First-principles data

formula & space group & theory & result \\
\hline
BaVMo2O8 & No. 164 & r2SCAN+U & hole mass (in the ab plane) 1.9 m_e; hole mass (along c) 9.2 m_e \\
Mn2V3W(PO4)6 & No. 1 & r2SCAN+U & hole mass (at 5° from [110]) 6.8 m_e; hole mass (at 5° from [011]) 8.2 m_e \\
RaPb2O2Te & No. 11 & r2SCAN+rVV10 & hole mass (along b) 0.45 m_e; hole mass (along a) 1.2 m_e; hole mass (normal to the ab plane) 3.8 m_e \\
C14H14CuIN2O2 & No. 7 & r2SCAN+rVV10 & hole mass (along b) 1.3 m_e; hole mass (along c) 11 m_e \\
CaB2S3O13 & P21/m & DFT (r2SCAN) & hole mass (along b) 4.3 m_e; hole mass (at 27° from the normal to the bc plane) 16 m_e \\
Rb2VS3 & No. 63 & r2SCAN+rVV10 & hole mass (along c) 9.4 m_e \\
RbKCd3O4 & No. 8 & DFT (r2SCAN) & hole mass (along b) 1.5 m_e; hole mass (at 12° from a) 26 m_e \\
RbAgTiF6 & No. 149 & DFT (r2SCAN) & hole mass (in the ab plane) 26 m_e \\